[PBEsol on r2SCAN geometries] Ru2Al3 (#139), tantalum diffusion by exchange with a vacancy, Ta substituting for Ru together with an Ru vacancy as the initial state, whose lowest-energy solute-vacancy complex places Ta on an Al site (remark: not checked against measurements; an upper bound; activation energies built on it missed their lab check): in-plane migration barrier, (001) plane = 3.38 eV, upper limit on the migration energy for diffusion in all three dimensions = 9.02 eV, energy of the highest solute–vacancy exchange transition state above the lowest-energy solute–vacancy pair = 2.11 eV
[transition-state theory with Eckart tunneling on r2SCAN-D4//ωB97X-D3(BJ)] addition channel of the gas-phase MoOCl4 + H2S reaction leading to Mo(OH)(SH)Cl4 (remark: not checked against measurements; may be far slower at low pressure): log10 of the bimolecular rate constant in cm³/(molecule·s) at 100 °C (high-pressure limit) = -28.2, log10 of the bimolecular rate constant in cm³/(molecule·s) at 200 °C (high-pressure limit) = -25.1, log10 of the bimolecular rate constant in cm³/(molecule·s) at 300 °C (high-pressure limit) = -23.1, log10 of the bimolecular rate constant in cm³/(molecule·s) at 400 °C (high-pressure limit) = -21.6
[rev-vdW-DF2//r2SCAN+rVV10] AlN(10-10) facet whose top Al atoms each carry one NH2 and whose top N atoms each carry one H, etch step *Al + *NH + HF(g) + NH3(g) → *Al-F + *NH-H + NH3(g) (HF splitting its H-F bond over Al and NH, with NH3 as the proton's relay), cell area 0.93 nm² (remark: not checked against measurements): total adsorption energy of the two co-adsorbed reactants (negative for exothermic adsorption) = -1.10 eV
[HSE06 on r2SCAN geometries] amorphous In-Ga-Zn oxide (In:Ga:Zn = 1:2:1), O atom (bonded to 1 In, 2 Ga and 1 Zn; to 2 Ga and 1 Zn without the defect; 3.82 Å from the defect) at interstitial H (charge -1; as a hydroxyl; nearest metals In at 2.6 Å, In at 2.6 Å, Ga at 2.7 Å, Ga at 2.8 Å and Ga at 3.0 Å) (remark: such values missed their lab check; a learned potential made the glass; metals trap two of the electrons, and in HSE06 such forms are almost never as stable as charge +1; includes a lasting rearrangement of the glass): nuclear quadrupole coupling constant C_Q of ¹⁷O = 3.00 MHz